First-principles data

Crystal  Space group  System  Method  Result
delafossite TlYbSe2  -  -  r2SCAN+rVV10  formation energy from the elements -1.41 eV per atom
C4H12Cl4FeP  P63mc  -  r2SCAN+rVV10  formation energy from the elements -0.51 eV per atom
Gd2YMg3Rh2Cu  Amm2, orthorhombic  Gd-155 Mossbauer data  r2SCAN  isomer shift δ at the Gd site referred to a source embedded in SmPd3 0.17 mm/s; Gd quadrupole interaction eQV_zz 2.72 mm/s; main component Vzz of the EFG tensor at Gd 6.17 ×10²¹ V/m²; (Vxx − Vyy)/Vzz at the Gd site 0.71
DyMo6S8  R-3  -  r2SCAN  imaginary part of the interband dielectric function at 0.5 eV 7.6; imaginary part of the interband dielectric function at 0.75 eV 3.1; imaginary part of the interband dielectric function at 1 eV 2.2; imaginary part of the interband dielectric function at 1.25 eV 1.7; imaginary part of the interband dielectric function at 1.5 eV 4.7; imaginary part of the interband dielectric function at 2 eV 15
RbEu(SeO4)2  C2/m, monoclinic  -  r2SCAN  mh* (∥ b) 7.4 m0; hole eff. mass (3° from a) 7.8 m0
Mn2FeZnC  P4/mmm, tetragonal  -  r2SCAN  volume 11.9 A^3/atom
MgIrO4  Pnc2, orthorhombic  -  r2SCAN  mean atoms-in-molecules (AIM) basin volume for Mg 4.6 Å3; mean atoms-in-molecules (AIM) basin volume for Ir 10.6 Å3; mean atoms-in-molecules (AIM) basin volume for O 12.2 Å3
Lu5Os2O12  C2/m, monoclinic  -  HSE06  calculated direct band gap 1.47 eV
TiRuRhIr  Pmmm, orthorhombic  -  r2SCAN  imaginary part of the interband dielectric function at 0.5 eV 65; imaginary part of the interband dielectric function at 0.75 eV 45; imaginary part of the interband dielectric function at 1 eV 44; imaginary part of the interband dielectric function at 1.25 eV 43; imaginary part of the interband dielectric function at 1.5 eV 32; imaginary part of the interband dielectric function at 2 eV 37
Li2ThS3  C2/m  -  r2SCAN  formation energy from the elements -1.87 eV per atom
ScNi2Rh  P4/mmm, tetragonal  -  r2SCAN  modulus of rigidity 74.7 GPa; modulus of elasticity 195 GPa; lateral contraction ratio ν 0.31; mass density 8.27 g/cm^3; hydrostatic bulk modulus 168 GPa; Ranganathan–Ostoja-Starzewski anisotropy index 0.97
PbCeAuTe3  P21/m, monoclinic  -  r2SCAN+rVV10  ΔE_hull 64 meV per atom; cohesive energy of the solid 3.99 eV per atom; mass density 8.29 g/cm^3; DFT+SOC formation energy -0.818 eV per atom
Ba2AgO2Br  R-3m, rhombohedral  -  r2SCAN + spin-orbit coupling  valence-band spin-splitting energy 0.00 meV; valence-band spin-splitting strength αv 0.00 eV Å; energy separation of the spin-split conduction bands 0.00 meV; k-linear conduction-band spin-splitting coefficient 0.00 eV Å
CsPuF3  C2/m  -  r2SCAN  formation energy from the elements -3.31 eV per atom
Y3Sc3Ni  C2/m, monoclinic  -  r2SCAN  density of states at the Fermi energy 1.06 per eV per atom
MnAsO4  Cmmm, orthorhombic  -  HSE06  calculated band gap Eg 3.60 eV